First-principles data

* Ti(CH3C(CH3)O) adsorbed on Al-terminated Al3Ti(110): rev-vdW-DF2 shortest bond from adsorbate Ti to surface Ti 2.44 Å, shortest bond from adsorbate Ti to surface Al 2.71 Å, shortest bond from adsorbate C to surface Al 2.26 Å, shortest bond from adsorbate O to surface Al 1.92 Å, longest Ti-C bond length within the adsorbate 2.56 Å, longest C-C bond length within the adsorbate 1.53 Å